Simulation summary

DFT (r2SCAN) run on InAlSe2 in Cc, S dopant on a Se site (site 2 of 2), 1 in 16 finished: substitution energy = -0.38 eV
r²SCAN+rVV10 run on Cr2NiB2 in P4/mbm finished: density of states within about 0.4 eV of the Fermi level = 0.675 states/eV per atom
DFT (r2SCAN) run on NpPd2Ge2 in I4/mmm, (100) surface, 6.2 Å film finished: density of states within about 0.2 eV of the Fermi level = 0.575 states/eV per atom, spin polarisation near the Fermi level = 14.35 %, largest spin moment on one atom = 4.133 μB
DFT (r2SCAN) run on Ti2Pd3Au4 in C2/m finished: energy of formation = -0.48 eV per atom
r²SCAN+rVV10 run on Ni8P in I4/mmm finished: density of states within about 0.4 eV of the Fermi level = 0.978 states/eV per atom, spin polarisation near the Fermi level = -53.31 %, largest spin moment on one atom = 0.598 μB
DFT (PBEsol) run on La2Cu4As2P in C2221 finished: volume = 18.2 Å³ per atom
r²SCAN+D3(BJ)+SOC run on ZrPt2Se4Te2 in P3m1, neutral Se-on-Te antisite defect (next to 3 Pt), 36-atom cell, from the pure elements (remark: doubtful: it includes the strain energy of another functional's geometry) finished: defect formation energy = -0.12 eV
SevenNet-l3i5 (machine-learned potential) run on Li4SeO5 in C2/c, (001) surface, 7.8 Å film finished: surface energy = 0.58 J/m²
AM05 run on SrAu3Zn2 in P6/mmm finished: energy of formation = -0.44 eV per atom
HSE12 run on hexagonal Mg3BN3 finished: computed widest gap near the Fermi level = 2.872 eV, computed gap between filled and empty levels = 2.872 eV
DFT (PBEsol) run on Co2Cu2Al3 in I4mm finished: density of states within about 0.4 eV of the Fermi level = 0.495 states/eV per atom, spin polarisation near the Fermi level = 2.80 %, largest spin moment on one atom = 0.248 μB
DFT (PBEsol) run on Li4Zn2SiGeS8 in C2 finished: onset of strong absorption (10 per μm) = 3.340 eV, reflectance at 589 nm = 18.57 %, refractive index at 589 nm = 2.515, extinction coefficient at 589 nm = 0.000, refractive index at 193 nm = 2.347, extinction coefficient at 193 nm = 1.604
optPBE-vdW run on Ba4N4ClF in C2 (remark: doubtful: it includes the strain energy of another functional's geometry) finished: energy of mixing from Ba2N2F and Ba2N2Cl in the C2/c structure = 20.66 meV/atom
r²SCAN+D4 run on CsNaTe in P4/nmm, (100) surface, 7.9 Å film finished: electron affinity = 1.85 eV
DFT (LDA) run on Al2TaNbO8 in C2, neutral O vacancy (site 1 of 4), 24-atom cell, from the pure elements (remark: doubtful: it includes the strain energy of another functional's geometry) finished: defect formation energy = 6.20 eV
DFT (PBEsol) run on Cu5Al2 in R-3m finished: energy of formation = -0.05 eV per atom